DFT results

Q: What does DD-PBE0 on HSE06 geometries give for a N_O-Vac_O pair in B4 ZnO (charge +2, spin 1/2, about Cs symmetry, nucleus: Zn with 1 N at 1.94 Å and 3 O at 1.98 Å, 1.94 Å from the atom with the most spin) (remark: the isotropic part lacks core polarization)?
A: The ⁶⁷Zn isotropic hyperfine interaction A_iso is -22.7 MHz and the axial component (A∥ − A_iso)/2 of the ⁶⁷Zn hyperfine tensor is -2.31 MHz.